Compound  Symmetry  Functional  Formation energy per atom [eV/atom]
CrSmO₃  No. 74  PBE  -2.72